Computed values

Task: estimate the DFT-r2SCAN result for a Si substitutional on B (SiB) in AlBSb₂ in R3m, No. 160 (1 of 7 replaced).
Answer: unit-cell parameter a 4.092 angstrom, lattice constant c 20.32 angstrom, ⟨d⟩ from the doped site to its 4 NNs 2.693 angstrom and volumetric strain based on volume per atom 3.048 %